Within HISS, a Si dangling bond (backed by two Si and one O) with added O near the interface of HfO2/SiO2 on Si(001) (0.6 Å into the Si from interface 1, the upper (001) face of Si against SiO2) (remark: one site in one model; the site was built around H, so may be tight; a lower structure may be missing; the passivant also bonds to other atoms; the defect moves or rebonds away from this site; not checked against measurements) is found to have a binding energy (positive if bound) relative to a free O atom (charge +1 before and after) of 6.80 eV, a binding energy (positive if bound) relative to a free O atom (Fermi level at the VBM of Si) of 6.80 eV and a binding energy (positive if bound) relative to a free O atom (Fermi level at mid-gap of Si) of 6.60 eV.
Within hybrid DFT (HSE06), a Si DB (N_3 back-bonds) with added O, Si3N4 on polar GaN, near-interface (1.0 Å into the amorphous Si3N4 from interface 2, the N face, (000-1), of GaN against Si3N4) (remark: one site in one model; the site was built around H, so may be tight; a lower structure may be missing; the passivant also bonds to other atoms; its rebonding leaves an atom further out short of a bond; not checked against measurements) is found to have a binding energy (positive if bound) relative to a free O atom (charge +1 before and after) of 5.16 eV, a binding energy (positive if bound) relative to a free O atom (Fermi level at the VBM of GaN) of 5.16 eV and a binding energy (positive if bound) relative to a free O atom (Fermi level at mid-gap of GaN) of 5.16 eV.
V_N+O near the SiO2-on-Si3N4 interface (1.8 Å into the amorphous Si3N4 from interface 1) was studied in hybrid DFT (HSE06) (remark: one site in one model; not checked against measurements), where its binding energy (positive if bound) relative to a free O atom (charge -1 before and after) equals 7.53 eV and its binding energy (positive if bound) relative to a free O atom (Fermi level at the CBM of amorphous Si3N4) equals 7.53 eV.
A Si dangling bond (backed by three Si, a centre of the Pb family) with added O near the interface of SiO2/Si0.75Ge0.25(110) strained to Si (0.8 Å into the Si0.75Ge0.25 from interface 2) was studied in hybrid DFT (HSE06) (remark: one site in one model; the site was built around H, so may be tight; a lower structure may be missing; the passivant also bonds to other atoms; the defect moves or rebonds away from this site; not checked against measurements), where its binding energy (positive if bound) relative to a free O atom (charge +1 before and after) equals 6.09 eV, its binding energy (positive if bound) relative to a free O atom (charge 0 before and after) equals 5.73 eV, its binding energy (positive if bound) relative to a free O atom (Fermi level at the VBM of Si0.75Ge0.25) equals 6.05 eV, its binding energy (positive if bound) relative to a free O atom (Fermi level at mid-gap of Si0.75Ge0.25) equals 5.73 eV and its binding energy (positive if bound) relative to a free O atom (Fermi level at the CBM of Si0.75Ge0.25) equals 5.69 eV.